Q: What does r²SCAN+rVV10 give for the etch step (*Ge)GeBr3 + H2O(g) → *GeH + GeBr3(OH)(g) (H2O breaking the last Ge-Ge back bond) on hydrogen-terminated germanium (111) with one Ge-H bond per top-layer atom (supercell cross-section 1.25 nm²)?
A: The r(Ge–H) (newly formed bond, product) is 1.54 Å.